DFT results

At the DFT (PBE) level, Ge2CSi5 (Pm) (remark: doubtful: it includes the strain energy of another functional's geometry) shows an energy relative to the composition-weighted average of Ge3Si5 and C3Si5 in their Amm2 forms of 182.5 meV atom⁻¹.